1. NiSe6Br2 (P-1): rVV10 calculated band-gap energy 0.41 eV
2. Rb2SnBrCl3I2 (Fmm2): hybrid DFT (HSE06) calculated density 3.628 g cm⁻³, mean nearest-neighbour (NN) spacing 2.873 Å, lattice parameter along the a axis 10.92 Å, lattice constant b 10.96 Å, c-axis length 11.16 Å, mean bond length at the Rb site for 12-fold coordination 3.901 Å
3. LaMo2Si2C (P4/mmm), uniaxial [110] strain of +1.6%: PBEsol+DMFT largest screened d-shell local moment in the paramagnetic phase 0.135 μB, instantaneous d-shell moment (maximum over sites) 1.726 μB, quasiparticle mass enhancement 1.108
4. CsHO (Cmc21): HSE06+BSE binding energy E_b of the lowest-energy direct exciton 0.729 eV, photon energy of the first optically allowed exciton resonance 4.751 eV, index of refraction n at a wavelength of 589 nm accounting for electron-hole attraction 1.848